LiSc4Al3 (space group P4/mmm) by r²SCAN → magnetic moment per atom 0.00 μB per atom
Yb6Cu22Zn (space group Immm) by r²SCAN → magnetic moment per atom 0.00 μB per atom
Ti2V5W5Cd6 (space group Pmma) by r²SCAN → magnetic moment per atom 0.00 μB per atom
Ca2GaSb(BO3)4 (space group P-1) by r²SCAN → magnetic moment per atom 0.00 μB per atom
Be2(NH3)Te2 (space group Cmc2_1) by r2SCAN+rVV10 → magnetic moment per atom 0.00 μB per atom
Nb15TcC16 (space group Im-3m) by r²SCAN → magnetic moment per atom 0.00 μB per atom
AgAl5S8 (space group F-43m) by r2SCAN+rVV10 → magnetic moment per atom 0.00 μB per atom
Ca8Gd15MnO32 (space group C2/m) by r²SCAN (remark: the magnetic order is undecided) → magnetic moment per atom 0.30 μB per atom